{"compound": "the aqueous cleavage of the Si-O bond of Si(OSiH3)2F-OSiH3 (a cluster model of SiO2) by F⁻", "system": "3 further explicit waters, etchant at 1 mol/L, an alternative to the lowest path found, associative path", "method": "DLPNO-CCSD(T)/CBS//B3LYP-D4 plus ωB97M-V/SMD solvation", "remark": "this method missed its lab check", "Gibbs energy of activation at 25 °C taken as the largest increase from the reactants or any preceding minimum [kJ mol⁻¹]": 102.1}
{"compound": "the aqueous cleavage of the Si-O bond of Si(CH2Cl)(OH)2-OSiH3 (a cluster model of a low-k film or a silane's monolayer) by water (helped by H3PO4)", "system": "3 further explicit waters, etchant at 1 mol/L, an alternative to the lowest path found, associative path", "method": "ωB97M-V/SMD//B3LYP-D4", "remark": "this method missed its lab check", "Gibbs energy of activation at 25 °C taken as the largest increase from the reactants or any preceding minimum [kJ mol⁻¹]": 93.8}
{"compound": "the aqueous cleavage of the Ge-Si bond of GeH2(OH)-SiH3 (a cluster model of SiGe) by HF2⁻", "system": "3 further explicit waters, etchant at 1 mol/L, direct path with no adduct", "method": "PBE0-D3(BJ)/SMD//B3LYP-D4", "remark": "this method missed its lab check; ωB97M-V's barriers for Ge and SiGe are far above those from measured etch rates", "Gibbs energy of activation at 25 °C taken as the largest increase from the reactants or any preceding minimum [kJ mol⁻¹]": 143.1, "log10 of the Eyring rate constant per bond (s⁻¹) at 25 °C and 1 M etchant": -12.3}
{"compound": "HF-mediated Si–N bond cleavage in the Si(NH2)F2-NHSiH3 cluster model of SiN_x in water", "system": "1 M etchant, 3 more waters treated explicitly, associative channel", "method": "DLPNO-CCSD(T)/CBS//B3LYP-D4 plus ωB97M-V/SMD solvation", "remark": "this method missed its lab check; ωB97M-V's Si-N barriers are far below those from measured etch rates", "Gibbs energy of activation at 25 °C taken as the largest increase from the reactants or any preceding minimum [kJ mol⁻¹]": 47.7, "log10 of the Eyring rate constant per bond (s⁻¹) at 25 °C and 1 M etchant": 4.4}
{"compound": "F⁻-assisted aqueous reaction SiF3-NHSiH3 + H2O (Si–N cleavage, silicon nitride cluster model)", "system": "with 3 extra explicit water molecules and 1 M etchant, via an associative route other than the lowest route identified", "method": "LC-ωPBE-D3(BJ)/SMD//B3LYP-D4", "remark": "this method missed its lab check; ωB97M-V's Si-N barriers are far below those from measured etch rates", "Gibbs energy of activation at 25 °C taken as the largest increase from the reactants or any preceding minimum [kJ mol⁻¹]": 28.1}
{"compound": "oxidation of the Ge–Si bond in the SiGe cluster model Ge(SiH3)(OH)2-SiH3 by HO2⁻ in water", "system": "no further explicit waters, etchant at 1 mol/L, an alternative to the lowest path found, multistep oxidation", "method": "DLPNO-CCSD(T)/CBS//B3LYP-D4 plus ωB97M-V/SMD solvation", "remark": "this method missed its lab check; with so few waters the separated reactants lie too high, so the etchant seems too reactive; ωB97M-V's barriers for Ge and SiGe are far above those from measured etch rates", "Gibbs energy of activation at 25 °C taken as the largest increase from the reactants or any preceding minimum [kJ mol⁻¹]": 27.7}
{"compound": "the aqueous cleavage of the Si-H bond of Si(OSiH3)(SiH3)(OH)-H (a cluster model of silicon with oxygen) by F⁻", "system": "3 further explicit waters, etchant at 1 mol/L, associative path", "method": "r²SCAN-D4/SMD//B3LYP-D4", "remark": "this method missed its lab check", "Gibbs energy of activation at 25 °C taken as the largest increase from the reactants or any preceding minimum [kJ mol⁻¹]": 47.6, "log10 of the Eyring rate constant per bond (s⁻¹) at 25 °C and 1 M etchant": 4.5}
{"compound": "hydrolytic cleavage of the germanium–silicon bond of the SiGe model compound Ge(OH)2F-SiH3 by H2O in an aqueous medium", "system": "pure water, 3 explicit water molecules added, via the associative pathway", "method": "ωB97M-V/C-PCM//B3LYP-D4", "remark": "this method missed its lab check; ωB97M-V's barriers for Ge and SiGe are far above those from measured etch rates", "Gibbs energy of activation at 25 °C taken as the largest increase from the reactants or any preceding minimum [kJ mol⁻¹]": 200.5, "log₁₀(k_TST/s⁻¹) per bond (pure H₂O, 25 °C)": -22.3}
{"compound": "aqueous cleavage of the Si-Si bond of Si(OSiH3)(SiH3)(OH)-SiH3 (a cluster model of silicon with oxygen) by OH⁻", "system": "1 M etchant, 3 more waters treated explicitly, associative channel", "method": "ωB97M-V/SMD//B3LYP-D4", "remark": "this method missed its lab check", "Gibbs energy of activation at 25 °C taken as the largest increase from the reactants or any preceding minimum [kJ mol⁻¹]": 50.5, "log10 of the Eyring rate constant per bond (s⁻¹) at 25 °C and 1 M etchant": 4.0, "decimal logarithm of the second-order Eyring rate coefficient per bond in dm³ mol⁻¹ s⁻¹ at 25 °C and infinite dilution": 7.2}
{"compound": "silicon–chlorine bond cleavage in SiCl(OH)2-Cl by HF under aqueous conditions", "system": "1 M etchant, 3 more waters treated explicitly, associative channel", "method": "PBE0-D3(BJ)/SMD//B3LYP-D4", "remark": "this method missed its lab check", "Gibbs energy of activation at 25 °C taken as the largest increase from the reactants or any preceding minimum [kJ mol⁻¹]": 47.0, "log10 of the Eyring rate constant per bond (s⁻¹) at 25 °C and 1 M etchant": 4.6}
{"compound": "cleavage by HF2⁻ in water of the Si–N bond of a corner Si(OH)-NH unit in the silicon nitride cage cluster Si4(NH)6 with its remaining corners capped by H", "system": "with 3 extra explicit water molecules and 1 M etchant, via an associative route other than the lowest route identified", "method": "r²SCAN-D4/SMD//B3LYP-D4", "remark": "this method missed its lab check; ωB97M-V's Si-N barriers are far below those from measured etch rates", "Gibbs energy of activation at 25 °C taken as the largest increase from the reactants or any preceding minimum [kJ mol⁻¹]": 33.4}